First-principles data

Calculations on FeNi (P3m1) with DFT (PBE) yield a resistivity times mean free path, ρλ (mean over directions) of 7.659 10⁻¹⁶ Ω m², a resistivity times mean free path, ρλ (in the basal plane) of 6.493 10⁻¹⁶ Ω m² and a resistivity times mean free path, ρλ (along c) of 11.95 10⁻¹⁶ Ω m². With DFT (LDA), we obtain for PbGe3SSe3 (Pm) a mean electron mass of 0.31 electron masses.